We ran rev-vdW-DF2//r2SCAN+rVV10 on the reaction OH* + toluidine → C7H8N* + H2O (toluidine = p-toluidine) on amorphous SiO2 with 4.1 OH per nm² (1.45 nm² cell) (remark: not checked against measurements; one patch of a glass that a learned potential made; the slab has a lower form) and found that its energy of the adsorbed products relative to the separated reactants is -0.43 eV, its E(separated products) − E(separated reactants) is 0.05 eV and its gaseous product desorption energy is 0.48 eV.
When O atom transfer from adsorbed HCHO to the Al-terminated RuAl(100) surface, leaving CH2* is calculated with optB88-vdW//rev-vdW-DF2 (remark: not checked against measurements), the reaction energy for separately adsorbed reactants and products is -0.58 eV.
We ran DFT-PBEsol on the point defect Ge_{i} in θ-alumina (C2/m, monoclinic) (in the most stable geometry along its diffusion pathway) (remark: not checked against measurements) and found that its lowest eigenvalue of the elastic dipole tensor in charge state 0 (positive for lattice expansion) is 11.6 eV, its intermediate eigenvalue of the elastic dipole tensor in charge state 0 (positive for lattice expansion) is 24.2 eV and its highest principal component of the elastic dipole tensor, P_max (charge state 0, positive for expansion of the host) is 43.4 eV.
We ran ωB97M(2)//PBE0-D3(BJ) on the gas-phase reaction Ge(NEt2)4 → GeH(NEt2)3 + EtN=CHMe (remark: not checked against measurements) and found that its H_TS − H_reactants at 298 K, single step is 291.3 kJ/mol.
We ran DFT-r2SCAN on the point defect Zn_{Mg} in rutile magnesium fluoride and found that its minimum Zn–F interatomic distance in charge state +1 is 1.87 Å, its zinc displacement from the lattice site in the +1 charge state is 0.00 Å, its minimum Zn–F interatomic distance in charge state -2 is 2.27 Å and its zinc displacement from the lattice site in the -2 charge state is 0.81 Å.
We ran rev-vdW-DF2 on an Ir(110) substrate with a pseudomorphic Nb coating (remark: the same calculation in r2SCAN+rVV10 missed its lab check on wetting; the program warned about an electronic state) and found that its average energy per atom to desorb the whole first monolayer as free atoms is 8.41 eV.
When the reaction Si-O + NH3 → Si-NH2 + H-O of one molecule with one Si-O bond in organosilicate glass (SiCOH) with CH2 as a quarter of its bridges (modelled as Si32C16O48H32) (at one 1.62 Å bond picked for a low transition state, with the attacked Si bonded to 4 O, and the leaving O to 2 Si at an angle of 162° to the bond) is calculated with r2SCAN+rVV10 (remark: this method missed its lab check on reaction energies; the glass is a bond-switching model), the reaction energy relative to the gas-phase molecule and the pristine glass (negative = exothermic) is 0.15 eV.
When a regular Si-Si bond with added 2 F (charge 0; 1.1 Å into the Si from the interface; nearest its centre are Si at 1.3 Å, O at 1.5 Å and F at 1.5 Å) in a stack of structural model 2 of SiO2 on (001)-oriented Si is calculated with PBEsol on HSE06 geometries (remark: atoms' shifts narrowly missed their lab check; one small model of the interface), the Si 2p ΔBE due to the defect (initial state, single atom, r = 3.1 Å from the defect centre) is -0.07 eV, the Si 2p ΔBE due to the defect (initial state, single atom, r = 3.4 Å from the defect centre) is 0.07 eV, the initial-state ΔBE(O 1s) due to the defect (avg. of 2 atoms, 3.5 Å from defect center) is 0.01 eV, the O 1s ΔBE due to the defect (initial state, single atom, r = 3.8 Å from the defect centre) is -0.05 eV, the Si 2p ΔBE due to the defect (initial state, single atom, r = 4.1 Å from the defect centre) is -0.12 eV and the Si 2p ΔBE due to the defect (initial state, single atom, r = 4.4 Å from the defect centre) is -0.16 eV.
When the reaction RuF* → Ru* + F* on Ru(0001) precovered with 9.8 NH per nm² (lateral cell area: 1.02 nm²) is calculated with optB88-vdW//rev-vdW-DF2 (remark: this method puts whole depositions too far uphill; the layer rearranges into a higher form than its reference, and a lower one may exist), the reaction energy for separately adsorbed reactants and products is 0.75 eV.
We ran DD-r2SCAN on Sn on Ga's site next to a vacancy of N in wurtzite GaN (P63mc) (net spin 1 μB at charge +1 and 0 μB at charge 0) (remark: a lower electronic state was found; such values missed their lab check) and found that its emission linewidth at 0 K for hole capture by the 0 charge state is 0.38 eV.
When Mo(NH)(OH)* → Mo(H2O)N* on the Mo/N-terminated β-Mo2N(001) surface is calculated with harmonic transition-state theory on RPBE//rev-vdW-DF2, the decadic logarithm of the forward rate coefficient in s⁻¹ at 200 °C is -7.0, the decadic logarithm of the forward rate coefficient in s⁻¹ at 300 °C is -3.5, the decadic logarithm of the forward rate coefficient in s⁻¹ at 400 °C is -0.9 and the 300 °C reverse rate constant, log10(k/s⁻¹) is 7.8.
When the gas-phase reaction Pt(dmap)2 + H2O → Pt(OH)(dmap) + Hdmap (dmap: 1-dimethylamino-2-propoxo) is calculated with r2SCAN-D4//PBE0-D3(BJ) (remark: not checked against measurements), the ΔH_rxn at 298 K is 173.9 kJ/mol.
When the reaction O-H* + AlMe2(OiPr) → O-AlMe(OiPr)* + CH4 (AlMe2(OiPr) = isopropoxodimethylaluminium) on amorphous HfO2 with 6.7 OH/nm² (slab cell with a surface area of 1.19 nm²) is calculated with HSE06-D3(BJ)//r2SCAN+rVV10 (remark: r2SCAN+rVV10 missed its lab check on barriers; one patch of a glass that a learned potential made), the apparent barrier (transition state vs. separated reactants) is -1.75 eV.
When the reaction InBr* + F* + HBr(g) → InBr2* + HF(g) at a top In atom (originally bonded to 3 O and 3 F) on bixbyite-structure In2O3(111) fluorinated to 3.4 F per nm² (A = 1.78 nm² per surface cell) is calculated with ωB97M-V//r2SCAN+rVV10 (remark: not checked against measurements; a state may be metastable), the reaction energy for uptake of the ligand is -0.49 eV.
When an O atom (neighbours Ga at 1.85 Å (which has 4 O), In at 2.08 Å (5 O), In at 2.09 Å (5 O)) in low-density a-InGaZnO4 model with ρ = 5.53 g·cm⁻³ (pristine, quenched model 3, 1 eV broadening, energies calibrated against the measured ZnO peak) is calculated with LAK with a full core hole on r2SCAN geometries (remark: such values missed their lab check; a learned potential made the glass), the O K-edge absorption onset at a cross section of 0.25 Mb is 531.77 eV, the centre of gravity of the oxygen K-edge X-ray absorption spectrum over 528–548 eV is 538.64 eV, the energy of the 1st of 3 peaks in the oxygen K-edge X-ray absorption spectrum is 533.6 eV, the O K-edge absorption peak energy (2nd of 3 peaks) is 538.8 eV and the position of the 3rd of 3 oxygen K-edge X-ray absorption peaks is 544.1 eV.
When lanthanum rhodium phosphide (LaRh2P2) (P4/nmm, tetragonal) (crystal structure from r2SCAN) is calculated with DFT-PBEsol, the v_F (Fermi-surface average) is 3.66 ×10⁵ m/s.
We ran DFT-PBEsol on a perovskite SrTiO3 supercell of 8 formula units with 1 Ti replaced by Zn and another 2 by Nb (lowest-energy configuration found, zero stress, space group P1, pseudocubic axes with a ≤ b ≤ c) (remark: not checked against measurements; functionals give different space groups; omits the quantum motion that keeps real SrTiO3 non-polar; includes local shifts around the defects) and found that its average a-axis polar displacement of titanium atoms is 0.035 Å, its mean polar off-centring of titanium along the b axis is 0.040 Å and its mean Ti polar displacement along the c axis is 0.053 Å.
We ran DFT-HSE06 on interstitial H near the interface of amorphous SiO2 on amorphous InGaZnO4 (6.0 Å into the amorphous SiO2 from interface 2, bonded to 1 O at charge +1, bonded to 1 Si at charge -1, Fermi level at the VBM of amorphous InGaZnO4, against H2 molecules) (remark: one site in one model; not checked against measurements) and found that its formation energy of the defect with charge q = 0 is 2.35 eV.
When tetragonal (P42/nmc) Hf0.5Zr0.5O2 co-doped with Gd on 12.5% and Si on 6.25% of the cation sites, with compensating vacancies on 3.12% of the O sites (unstressed, disorder represented by a single Hf13Zr13Gd4Si2O62 quasirandom cell) is calculated with DFT-r2SCAN (remark: not checked against measurements; the tetragonal cell is distorted, and is tetragonal only on average), the pseudocubic lattice parameter, shortest axis is 5.096 Å, the b_pc (a_pc ≤ b_pc ≤ c_pc) is 5.146 Å and the largest of the three pseudocubic cell lengths is 5.167 Å.
We ran rev-vdW-DF2 on the reaction CH2CCHCC* → CHCCHCC* + H* on Al/Rh-terminated RhAl(110) and found that its C-H bond length in the transition state (breaking bond) is 1.63 Å, its TS imaginary mode frequency with a frozen slab (absolute value) is 778 cm^-1, its net Bader charge on the adsorbate in the activated complex is -1.42 e and its zero-point vibrational energy correction to the forward reaction barrier is -0.16 eV.
We ran harmonic transition-state theory on r2SCAN+rVV10//rev-vdW-DF2 on the surface reaction CH2OH_ads → HCHO_ads + H_ads on single-crystal Ni(111) (remark: the same calculation in rev-vdW-DF2 missed its lab check on barriers) and found that its decadic logarithm of the forward rate coefficient in s⁻¹ at 200 °C is 6.6, its decadic logarithm of the forward rate coefficient in s⁻¹ at 300 °C is 7.8, its decadic logarithm of the forward rate coefficient in s⁻¹ at 400 °C is 8.6 and its log10 of the reverse rate constant in s⁻¹ at 300 °C, per site at unit coverages is 3.4.
When the gas-phase dissociative electron attachment e⁻ + SF5 → SF4⁻ + F is calculated with PBE0-D3(BJ)//ωB97X-D3(BJ) (remark: not checked against measurements), the minimum energy thermochemically required for the reaction at 0 K is 0.11 eV.
We ran RPBE on tetragonal tungsten disilicide (remark: not checked against measurements) and found that its ρ₀λ product along a (constant mean free path approximation) is 53.7 ×10⁻¹⁶ Ω m², its ρλ along the c axis at constant λ is 41.8 ×10⁻¹⁶ Ω m² and its (ρ₀λ)_avg, average over transport directions, constant mean free path is 49.0 ×10⁻¹⁶ Ω m².
We ran r2SCAN+rVV10 on the reaction 1/2 Br2(g) → Br(surface) on Pt(111) slab, initially bare, with Br surface coverage of 11.2 atoms per square nanometre (A = 0.80 nm² per surface cell) (remark: this method missed its lab check; a rebuilt layer, which a real surface needn't reach; r2SCAN+rVV10's magnetism here may be an artefact) and found that its mean ΔE_rxn from zero up to this coverage is -1.21 eV and its mean reaction energy between 7.5 nm⁻² and this coverage is -0.73 eV.